Calculated properties

Crystal & Case & Functional & Remark & Result \\
\hline
interstitial F defect in a metal/orthorhombic Hf0.5Zr0.5O2/metal sandwich with W(001) as both electrodes & at interface 1, 1.9 Å away from the last atomic plane of the electrode, 7.5×10¹³ cm⁻² & GGA-PBEsol & one site in one model; the oxide holds a little charge at the Fermi level; only its sign was checked against measurements & shift of the electron barrier (positive if the effective work function rises) -0.03 eV \\
an isolated pair of neutral H and Ar atoms & lowest electronic state found, classical scattering by the repulsive part of the potential, by centre-of-mass energy & scalar-relativistic PBE0 & not checked against measurements & momentum-transfer cross section (at 100 eV) 0.795 Å²; momentum-transfer cross section (at 300 eV) 0.326 Å²; momentum-transfer cross section (at 1000 eV) 0.0904 Å²; momentum-transfer cross section (at 3000 eV) 0.0234 Å² \\
alpha-quartz silicon(IV) oxide & N on the O site paired with S on the O site, defect charge of -1 & r²SCAN & such values missed their lab check & initial-state O 1s binding-energy shift from the perfect crystal (one atom 2.3 Å from the defect's centre, the lower in value of 2 sorts there) -1.27 eV; initial-state O 1s binding-energy shift from the perfect crystal (one atom 2.3 Å from the defect's centre, the higher in value of 2 sorts there) -1.17 eV; initial-state O 1s binding-energy shift from the perfect crystal (one atom 2.8 Å from the defect's centre) -0.82 eV; initial-state O 1s binding-energy shift from the perfect crystal (one atom 3.2 Å from the defect's centre) -0.77 eV; initial-state O 1s binding-energy shift from the perfect crystal (one atom 3.4 Å from the defect's centre) -1.25 eV; initial-state O 1s binding-energy shift from the perfect crystal (one atom 3.8 Å from the defect's centre, the lower in value of 2 sorts there) -0.84 eV \\
a-InGaZnO4 (cooling rate 270 K/ps) & 11 O atoms (those within 4 Å of the defect) at an O vacancy (charge 0; the missing O was bonded to 1 In and 3 Zn; nearest metals In at 1.4 Å, Zn at 1.7 Å, Zn at 2.1 Å, Zn at 2.4 Å and Ga at 3.7 Å) & r²SCAN & not checked against measurements; a learned potential made the glass & mean initial-state O 1s binding-energy shift (relative to the same atoms without the defect) 0.28 eV \\
Σ65 (970)[001] symmetric tilt grain boundary in bcc W & - & PBEsol + SOC + Landauer transport & the same calculation in r2SCAN missed its lab check & specific resistance 1.03 fΩ m²; mean electron reflection probability 44.0 %; Landauer conductance per area 0.4274 ×10¹⁵ S/m² \\
interstitial H atom beneath the Cu(111) surface & most favorable subsurface site in the 2.15–4.3 Å depth range for the most weakly adsorbed atom at a coverage of 9.9 H atoms per nm² (5 per supercell), the rest left on the surface & r2SCAN+rVV10 on rescaled rev-vdW-DF2 geometries & the same calculation in rev-vdW-DF2 missed its lab check on pure metals & energy relative to H on the surface 0.70 eV \\
CH3CNCH3(a) → CH3NCCH2(a) + H(a) on Al3Sc(111)-Al/Sc & - & harmonic transition-state theory on r2SCAN+rVV10//rev-vdW-DF2 & the same calculation in rev-vdW-DF2 missed its lab check on barriers & log10 of the forward rate constant in s⁻¹ (200 °C) 4.6; log10 of the forward rate constant in s⁻¹ (300 °C) 6.0; log10 of the forward rate constant in s⁻¹ (400 °C) 7.0; log10 of the backward rate constant in s⁻¹ (300 °C, per site at unit coverages) 5.4 \\
the aqueous cleavage of the Si-O bond of Si(OSiH3)2F-OSiH3 (a cluster model of SiO2) by HF & 3 further explicit waters, etchant at 1 mol/L, associative path & LC-ωPBE-D3(BJ)/SMD//B3LYP-D4 & this method missed its lab check & Gibbs energy barrier at 25 °C (largest rise from the reactants or any minimum reached first) 48.9 kJ/mol; log10 of the Eyring rate per bond in s⁻¹ (25 °C, 1 mol/L of etchant) 4.2 \\
ZrO2:Ce (Pca2₁, Ce on 6.25% of cation sites) & (001) thin film under -3% epitaxial strain, equal biaxial, one Zr30Ce2O64 SQS supercell, single-domain, Cartesian 1 along the longest lattice vector of the polar cell, 3 along +P with fluorite as the zero of polarization & DFT-LDA & not checked against measurements & piezoelectric constant e31 -0.29 C/m²; piezoelectric constant e32 -2.05 C/m²; piezoelectric constant e15 0.12 C/m²; piezoelectric constant e24 1.01 C/m² \\
3C-carborundum & Mo on the Si site, neutral charge state, spin moment 2 μ_B, defect density 1×10²⁰ cm⁻³ & r2SCAN + T-matrix and Boltzmann transport & this method missed its lab check; leaves out scattering by the defect's spin or reorientation; may not be converged in the phonon mesh & reduction of the lattice thermal conductivity at 300 K 56 %; added thermal resistivity at 300 K 2.6 m K/kW \\
bare (0001) face of ruthenium & reaction CF3COOH → O2CCF3* + H*, surface cell area 1.01 nm², p = 10 Pa & transition-state theory on optB88-vdW//r2SCAN+rVV10 & r2SCAN+rVV10 missed its lab check on sticking probabilities & Arrhenius activation energy of the reaction from the adsorbed state (250 °C) 0.39 eV; log10 of the rate constant of the reaction from the adsorbed state in s⁻¹ (250 °C) 10.5; log10 of the reverse rate constant in s⁻¹ (250 °C) 1.1; log10 of the reaction probability per collision (250 °C) 0.0 \\
β-Si3N4(0001) with 6.0 OH and 6.0 NH per nm² & reaction O-[C3H9Si]* + Hf(NMe2)4 → O-Hf(NMe2)3* + [C3H9Si]NMe2 (Hf(NMe2)4 = tetrakis(dimethylamido)hafnium) at a full inhibitor layer of (dimethylamino)trimethylsilane (bound by SiMe3(NMe2) + H* → SiC3H9* + C2H7N; 2.0 per nm²), less one molecule per cell,, 1.50 nm² cell & ωB97M-V//r2SCAN+rVV10 & not checked against measurements; the slab has a lower form & reaction energy (from the separated reactants to the adsorbed products) -1.22 eV \\